At the GGA-PBEsol level, NbCo₃Ge₂ [P6₃/mmc, hexagonal] shows a formation energy of -0.40 eV/atom.
According to GGA-PBEsol, Cd₃Mg₂STe₄ [Cm, monoclinic] has a bulk modulus of 42 GPa.
At the GGA-PBEsol level, Ru₂PtNiAl₄ [P4mm, tetragonal] shows a formation energy of -0.76 eV/atom.
According to GGA-PBEsol, hexagonal tungsten(VI) oxide [P6/mmm, hexagonal] ([11̄00]–[0001] shear strain: +2.25%) has a mean electron effective mass of 0.24 m_e. When unstrained WO3 (P21/c) is measured, the electron mass is 0.9 m_e (298 K, approximate value).